First-principles data

* wurtzite ZnO [P63mc], pair made of substitutional Ag on the Zn site and a missing Zn atom, total spin moment of 1 μB in the 0 charge state and 0 μB in the -1 charge state: HISS (remark: a lower electronic state was found; such values missed their lab check) Franck–Condon energy E_FC in final charge state 0, from the ground-state geometry of initial charge state -1 0.93 eV, Huang–Rhys factor in charge state 0, starting from the geometry of charge state -1 28, energy of the effective phonon mode at charge 0, 1D configuration coordinate for the 0/-1 transition 29 meV, Franck–Condon energy E_FC in final charge state -1, from the ground-state geometry of initial charge state 0 1.09 eV, Huang–Rhys factor in charge state -1, starting from the geometry of charge state 0 28, energy of the effective phonon mode at charge -1, 1D configuration coordinate for the 0/-1 transition 36 meV
* (2×1)-reconstructed Si(100) surface with each dimer atom capped by a single H, band of the bend of SiH bonded to three Si (4 modes per cell) at the reacting site after the step Si-H* + CoCp2 → Si-C5H5* + CoH(C5H5), supercell cross-section 1.2 nm²: PBEsol (remark: the product may have lower forms) intensity-weighted band centre (harmonic) 588 1/cm
* zinc-blende SiGe, substitutional Mn on the Si site, an ordered alloy, charge +1, spin 1, about Td symmetry, nucleus: Si with 4 Ge at 2.40 Å, 7.86 Å from the atom with the most spin, mean of 12 alike: HSE06 (remark: may be spin-contaminated; the isotropic part lacks core polarization) ²⁹Si principal hyperfine coupling constant (smallest in magnitude) -0.02 MHz, ²⁹Si A-tensor principal component of second-largest magnitude -0.15 MHz, largest-magnitude principal component of A(²⁹Si) 2.67 MHz
* CH3C(C)CH(ads) → CH2C(C)CH(ads) + H(ads) on Al/Cu-terminated θ-CuAl2(101): optB88-vdW//rev-vdW-DF2 (remark: the same calculation in rev-vdW-DF2 missed its lab check) activation barrier relative to the adsorbed reactant 1.48 eV
* gas-phase dissociative electron attachment e⁻ + LaCp2H → LaCp2⁻ + H: r2SCAN-D4//ωB97X-D3(BJ) (remark: not checked against measurements; a ground state's spin is unsure) thermochemical threshold at 0 K 2.25 eV
* aqueous-phase acidic Si–Br hydrolysis with H3O⁺ in a Si(SiH3)3–Br cluster representing silicon after halogen etching, associative attack at 1 molar etchant, with 2 more water molecules included explicitly: LC-ωPBE-D3(BJ)/SMD//B3LYP-D4 (remark: this method missed its lab check; probably too high, as the hydronium must stay beside the bond) Gibbs free energy of the reactant complex relative to the separated reactants at 25 °C 33.8 kJ/mol, ΔG(separated reactants → intermediate adduct) at 25 °C 59.6 kJ/mol, Gibbs free energy of the product complex relative to the separated reactants at 25 °C 73.1 kJ/mol
* acid hydrolysis of the Ta–O bond in the Ta2O5 cluster model TaO(OH)2-OTaO(OH)2 by aqueous H3O⁺, 2 additional explicit water molecules, 1 M etchant, hydrolysis: r2SCAN-D4/SMD//B3LYP-D4 (remark: this method missed its lab check; the change with temperature is unreliable; rough, as its top isn't a saddle; the metal has fewer neighbors than in many solids, so may react far more easily than its film; the metal may hold too few waters; ωB97M-V's barriers on metals are below measured ones; forms with a further bridge, which can be much lower, were left out) log10 of the Eyring rate constant per bond (s⁻¹) at 80 °C and 1 M etchant 4.7, log10 of the Eyring rate constant per bond (s⁻¹) at 160 °C and 1 M etchant 6.3
* W [Pm-3n], A15-type structure, tensile axis [111], uniaxial stress state: r²SCAN true tensile stress at 15% strain 30.3 GPa, true tensile stress at 17.5% strain 31.0 GPa, true tensile stress at 20% strain 30.6 GPa, true tensile stress at 22.5% strain 30.3 GPa
* gas-phase ligand exchange NiCp(NO) + AlH3 → NiH(NO) + AlH2Cp: ωB97X-D3(BJ) (remark: spin-contaminated) reaction entropy change ΔS at 298 K and a pressure of 1 bar 52.7 J/(mol K), reaction zero-point energy change ΔE_ZPE -2.8 kJ/mol
* amorphous indium zinc oxide with an atomic In:Zn ratio of 1:5, O atom (bonded to 2 In and 2 Zn at 2.00 to 2.26 Å), undefected host, quenched structure no. 4: r2SCAN with semicore states (remark: such values missed their lab check; a learned potential made the glass) ¹⁷O NMR quadrupolar coupling parameter C_Q -2.68 MHz
* Ru substituting for Ti at the coincidence interface of C54 TiSi2(001) with Ti-terminated TiN(111), solute density one per 1.38 nm², 7:19 coincidence cell, 4.2° rotation, TiN strained by -3.1% and -3.6%, cell setting with a shortest and c longest: PBEsol (remark: not checked against measurements; an idealized interface, with no sites tried inside the TiN; the host has moments that may be an artifact; the interface was relaxed in a higher electronic state) segregation energy at the most stable site, relative to a substitutional site in bulk TiSi2 (negative = favorable segregation) -1.01 eV
* cleavage of the Si–O bond in the Sn silicate model cluster Si(OH)3-OSn(OH)3 by aqueous HF, associative attack at 1 molar etchant, with 3 more water molecules included explicitly: r2SCAN-D4/SMD//B3LYP-D4 (remark: this method missed its lab check; includes the metal's uptake of water; the metal may hold too few waters; forms with a further bridge, which can be much lower, were left out) Gibbs free energy of the product complex relative to the separated reactants at 25 °C -53.5 kJ/mol
* the reaction HCO* → CH* + O* on Si/Ti-terminated Ti5Si3(0001): harmonic transition-state theory on r2SCAN+rVV10//rev-vdW-DF2 (remark: the same calculation in rev-vdW-DF2 missed its lab check on barriers; run without spin, with rev-vdW-DF2's change with spin added; the program warned about an electronic state; an adsorbed atom has sunk below the surface) log10(k_rev/s⁻¹) at 300 °C, per site at unit coverages -14.5
* amorphous gallium zinc oxide with an atomic Ga:Zn ratio of 1:2, O atom (bonded to 2 Ga and 1 Zn; 2.77 Å from the defect) at an O vacancy holding one H (charge +1; as H on metal; the missing O was bonded to 3 Ga; nearest metals Ga at 1.8 Å, Ga at 1.9 Å, Ga at 2.5 Å, Zn at 3.4 Å and Zn at 3.6 Å): HSE06 on r2SCAN geometries (remark: such values missed their lab check; a learned potential made the glass; includes a lasting rearrangement of the glass) ¹⁷O NMR quadrupolar coupling parameter C_Q 5.47 MHz
* Ia-3 In2O3 with 4.8×10²⁰ Y atoms/cm³ occupying 1.56% of the In positions, neutral dopant in a periodic supercell, site coordinated by 6 O, undoped r2SCAN lattice parameters, site symmetry 2, without SOC: LAK on r2SCAN geometries (remark: the same calculation in HSE06 missed its lab check; another form is close in energy, and other methods may prefer it) computed doping-induced change in the separation of the host-like conduction and valence band edges 0.055 eV
* WCl5 adsorbed on amorphous Al2O3 with 7.2 F per nm², coverage 0.90 per nm², intact: ωB97M-V//r2SCAN+rVV10 (remark: not checked against measurements; partly dissociated, with a bond stretched by over 18%; one small patch, and a learned potential made the glass; the surface is metastable, as it has a lower form; a bond of the surface opens) adsorption energy (negative if bound) -2.29 eV
* aqueous conversion of [Fe(C2H5O7P2)(H2O)4]⁻ (octahedral, quintet, ligand bound by 2 phosphoryl O, protonated at alcohol O and phosphoryl O) to [Fe(C2H5O7P2)(H2O)3]⁻ (trigonal bipyramidal, quintet, ligand bound by 2 phosphoryl O, protonated at alcohol O and phosphoryl O), balanced by liquid water; ligand, in any protonation state: 1-hydroxyethane-1,1-diphosphonate: ωB97M-V/SMD//B3LYP-D4 with no outer waters (remark: not checked against measurements) change in standard Gibbs free energy at 25 °C 18.8 kJ/mol
* Ni_Mo in MoSi2(10-11) (hexagonal, Si termination, site depth 4.6 Å): RPBE on rescaled rev-vdW-DF2 geometries (remark: the same calculation in rev-vdW-DF2 missed its lab check on pure metals) ΔE_subst with ferromagnetic Ni(s) as source and Mo(s) as sink 1.58 eV
* amorphous indium gallium oxide with an atomic In:Ga ratio of 2:1, O atom (bonded to 1 In and 2 Ga; 2.76 Å from the defect) at an O vacancy holding one H (charge +1; as H on metal; the missing O was bonded to 2 In and 2 Ga; nearest metals Ga at 1.8 Å, In at 2.2 Å, Ga at 2.3 Å, In at 2.4 Å and Ga at 3.4 Å): LAK on r2SCAN geometries (remark: such values missed their lab check; a learned potential made the glass; the structure isn't a minimum in HSE06) ¹⁷O NMR quadrupolar coupling parameter C_Q 5.91 MHz
* amorphous mixed oxide of indium, gallium and zinc in the atomic proportions 1:1:2, Zn atom (bonded to 5 O at 1.97 to 2.45 Å), undefected host, quenched structure no. 7: LAK on r2SCAN geometries (remark: such values missed their lab check; a learned potential made the glass) ⁶⁷Zn C_Q 17.3 MHz
* h-BN-like bulk Zn0.67Mg0.33O (layers kept flat) with 8.33% of the cations replaced by Li and 4.17% of the O atoms removed for charge compensation, zero external stress, random alloy modelled by one Zn28Mg16Li4O46 SQS: r2SCAN+rVV10 effective coordination number (ECN) of Zn 4.6, average bond length l_av of Zn 2.031 Å, effective coordination number (ECN) of Mg 4.6, average bond length l_av of Mg 2.017 Å, effective coordination number (ECN) of Li 3.3, average bond length l_av of Li 1.947 Å
* cubic Y2O3 [Ia-3], Al on Y's site next to interstitial O, charge 0, on the Y site with 6 O at 2.25 to 2.33 Å: r²SCAN (remark: such values missed their lab check) defect-induced change in the 1s binding energy of one oxygen atom 1.0 Å from the center of the defect (initial-state model, relative to the perfect crystal) 2.47 eV, defect-induced change in the 1s binding energy of one oxygen atom 2.0 Å from the center of the defect (initial-state model, relative to the perfect crystal) -0.01 eV, initial-state O 1s core-level binding-energy shift relative to the perfect crystal (single atom 2.2 Å from the defect center, lower value of the 2 inequivalent sites at that distance) 0.14 eV, initial-state chemical shift of the oxygen 1s binding energy, referenced to the perfect lattice, for the atom with the higher value of 2 distinct kinds lying 2.2 Å from the centre of the defect 2.23 eV, defect-induced change in the 1s binding energy of one oxygen atom 2.3 Å from the center of the defect (initial-state model, relative to the perfect crystal) 0.06 eV, initial-state O 1s core-level binding-energy shift relative to the perfect crystal (single atom 2.7 Å from the defect center, lower value of the 2 inequivalent sites at that distance) -0.58 eV
* monoclinic HfO2 [P21/c], C on O's site next to La on Hf's site, in its lowest form at each charge: r²SCAN (remark: the supercell may bias an open shell's anisotropy; not checked against measurements) formation energy sensitivity to equibiaxial tensile strain in the (001) plane for the defect with charge 0, ∂E_form/∂ε -246 meV/%, dE_f/dε (uniaxial stress ∥ [100], tensile ε > 0, q = 0) -65 meV/%
* HfZrO4 [Pc], pair made of substitutional N on the O site and substitutional Sr on the Hf site, polar orthorhombic phase, Hf and Zr in alternate (001) planes, charge +2, spin 1/2, on the O site with 2 Hf and 1 Zr at a mean 2.11 Å, about C1 symmetry, nucleus: N with 2 O at 1.32 to 1.35 Å, 1 Zr at 2.23 Å, 1 Sr at 2.53 Å and 1 Hf at 2.65 Å, part of the defect and with the most spin: HSE06 principal component of A(¹⁴N) with the smallest absolute value -0.57 MHz, ¹⁴N HFC principal value A_ii (second largest in magnitude) 1.02 MHz, largest-magnitude principal value of the ¹⁴N hyperfine tensor 106 MHz, core contribution to A_iso(¹⁴N) -34.5 MHz